LaAgGeTe3 [P21/m], neutral Te antisite on the Ge site, 24-atom supercell, referenced to the pure elements
functional: optB88-vdW
remark: doubtful: it includes the strain energy of another functional's geometry
formation energy: 1.3 eV

TaNbWSi6 [Fmm2], (100) slab, slab thickness = 9.2 Å
functional: BEEF-vdW
work function: 4.3 eV

Y5RhAu4 [P4/mmm], (110) slab, slab thickness = 10.0 Å
functional: PET-OMAD-S (machine-learned potential)
surface energy: 1.0 J/m²

Co2PdSe4 [C2/m]
functional: DFT-r2SCAN
volume: 18 Å³ per atom

Au3Ag2Sn3 [P63/mcm]
functional: HISS
theoretical band gap: 0.0 eV

Y2Ni3ZnGa4 [P-4m2], neutral Ni antisite on the Y site, cell size N_atoms = 30
functional: DFT (LDA)
density of states within about 0.4 eV of the Fermi level: 0.633 states/eV per atom

Y3Zn4Al7 [C2/m], Hg incorporated on the Zn sublattice (9-fold site), sublattice concentration 1/12
functional: DFT-r2SCAN
lattice constant a: 15.85 Å
lattice constant b: 4.193 Å
lattice constant c: 9.831 Å
mean distance from the doped site to its 9 nearest neighbours: 2.872 Å
change in volume per atom: 0.983 %

Fe4CoSi, (101) surface slab, ≈11-Å-thick layer with the outermost Fe substituted by Ni, indices in the ordered crystal's lattice basis
functional: AM05
work function: 4.3 eV

Ca2MgAg4Al3 [P-4m2], Ti incorporated on the Ca sublattice, doped with 12.5% titanium
functional: DFT-PBEsol
remark: doubtful: the result may have an error that comes from the set-up or the analysis
mean distance from the doped site to its 16 nearest neighbours: 3.239 Å

Ti3CuZn2 [P4/mmm], (110) slab, slab thickness = 5.9 Å
functional: DFT-PBEsol
work function: 3.9 eV

Pt3AgCu8 [C2/m], (001) slab, slab thickness = 19.2 Å
functional: vdW-DF2
density of states within about 0.2 eV of the Fermi level: 0.323 states/eV per atom

PdSe6I2 [P-1], atomically thin sheet, 3-layer stack
functional: DFT (LDA)
ionization energy: 5.5 eV

SiTe (silicon monotelluride) [Cmc21], Sn incorporated on the Si sublattice, sublattice concentration 1/24
functional: DD-RSH-CAM
theoretical widest gap near the Fermi level: 0.983 eV
theoretical gap between filled and empty levels: 0.983 eV
experiment: undoped SiTe (amorphous): optical gap = 1.24 eV (mobility edge to mobility edge transition, pump-probe reflectivity)

MgIrZn, (110) surface slab, thickness ~9 Å, In replacing the outermost Mg atoms
functional: WC
density of states within about 0.2 eV of the Fermi level: 0.572 states/eV per atom

Ta3Pt [Pm-3n], neutral Pt-site vacancy, cell size N_atoms = 32
functional: DFT-r2SCAN
density of states within about 0.4 eV of the Fermi level: 0.884 states/eV per atom

CrAl [Imma]
functional: DFT-r2SCAN
density of states within about 0.4 eV of the Fermi level: 0.740 states/eV per atom

LiLuS2 [I41/amd]
functional: DFT-r2SCAN
theoretical band gap: 2.4 eV

Ni3P (trinickel phosphide), (001) surface slab, thickness ~10 Å, Cu replacing the outermost Ni atoms
functional: DFT-HSE06
theoretical band gap: 0.0 eV

Pd7Au5 [C2/m], (100) slab, slab thickness = 19.2 Å
functional: DFT-PBEsol
work function: 5.4 eV

Al6N5As [R3], Ge substituting for As, 1 in 4
functional: DFT-HSE06
theoretical widest gap near the Fermi level: 1.696 eV
theoretical gap between filled and empty levels: 1.060 eV
net spin moment of the cell: 1 μB
largest spin moment on one atom: 0.226 μB

CoPt3 [Pm-3m], Hf substituting for Co, 1 in 8
functional: r2SCAN+rVV10
remark: doubtful: it includes the strain energy of another functional's geometry
substitution energy: -3.8 eV

Ti10CuSb5 [C2]
functional: DFT-PBEsol
density of states within about 0.4 eV of the Fermi level: 0.951 states/eV per atom

TaPtCuZn [F-43m]
functional: PET-MAD-S 1.6 (machine-learned potential)
shear modulus (Hill average): 54.92 GPa
Young's modulus (Hill average): 149.2 GPa
elastic constant C11: 208.2 GPa
elastic constant C12: 158.2 GPa
elastic constant C44: 92.30 GPa
Poisson's ratio (Hill average): 0.358

Bi3InS6 [Cmc21], neutral Bi-site vacancy (site 1 of 2), 40-atom supercell, referenced to the pure elements
functional: MACE-MPA-0+D3(BJ) (machine-learned potential)
formation energy: 3.6 eV

rhombohedral BFO, Ta incorporated on the Fe sublattice, sublattice concentration 1/6
functional: DFT-r2SCAN
lattice constant a: 5.657 Å
lattice constant c: 13.88 Å
mean distance from the doped site to its 6 nearest neighbours: 2.000 Å
change in volume per atom: 3.008 %

laurionite-type SrHOI
functional: HISS
theoretical band gap: 5.3 eV

MgVRuCo [F-43m], neutral Ru-site vacancy, 32-atom supercell, referenced to the pure elements
functional: DFT-r2SCAN
formation energy: 2.1 eV

La2LuScO6 [P-6m2], Cl substituting for O (next to 3 Lu), 1 in 24
functional: DD-r2SCANH
net spin moment of the cell: 1 μB
largest spin moment on one atom: 0.057 μB

Mn2Ni4Zn3 [C2/m], (001) slab, slab thickness = 7.4 Å
functional: DFT-HSE06
density of states within about 0.2 eV of the Fermi level: 0.361 states/eV per atom
spin polarisation near the Fermi level: -16.51 %
largest spin moment on one atom: 4.044 μB

Y3SbO7 [Cmcm], Sn substituting for Sb, 1 in 4
functional: DFT-r2SCAN
remark: doubtful
substitution energy: 1.6 eV

NaHF2 (sodium hydrogen difluoride) [Pnnm], Mg incorporated on the Na sublattice, sublattice concentration 1/8
functional: DFT-r2SCAN
theoretical widest gap near the Fermi level: 7.699 eV
theoretical gap between filled and empty levels: 0.000 eV

YFe4As2 [P42/mnm], (100) slab, slab thickness = 7.1 Å
functional: DFT-PBEsol
surface energy: 1.9 J/m²